Simulation summary

compound, space group, theory, result
NaSn₂VBr₈, #10, r2SCAN+U+rVV10, average atomic basin volume of sodium from Bader analysis 9.5 Å3; average atomic basin volume of tin from Bader analysis 23.5 Å3; average atomic basin volume of vanadium from Bader analysis 10.5 Å3; average atomic basin volume of bromine from Bader analysis 37.3 Å3
Nb₅VSn₂, #115, r2SCAN, calculated Eg (with SOC) 0.00 eV
Sr₃Pd₄Sn₇, #12, r2SCAN, average partial charge on strontium by Bader partitioning 1.37 e; average partial charge on palladium by Bader partitioning -0.91 e; average partial charge on tin by Bader partitioning -0.07 e
Tl2In3I5, C2/m, r2SCAN+rVV10, Vzz at the Tl nucleus -0.35 ×10²¹ V/m²; ηQ(Tl) 0.59
FeZrCl₆, #15, r2SCAN+U+rVV10, average partial charge on iron by Bader partitioning 1.37 e; average partial charge on zirconium by Bader partitioning 2.46 e; average partial charge on chlorine by Bader partitioning -0.64 e
Y5Mo2O12, P21/m, r2SCAN+U, magnetic moment 0.0 Bohr magnetons per atom
Mn₂SnF₈, #12, r2SCAN+U, elastic shear modulus 23.9 GPa; Young modulus 63.5 GPa; Poisson's ratio ν 0.33; ρ_calc 4.54 g/cm³; bulk modulus (K) 49.5 GPa; universal elastic anisotropy (AU) 2.9
ordered Rb₀.₈₇₅Na₀.₁₂₅Ge, #205, r2SCAN, E above hull 0.0 meV per atom; cohesive energy of the solid 2.62 eV/atom; ρ_calc 3.47 g/cm³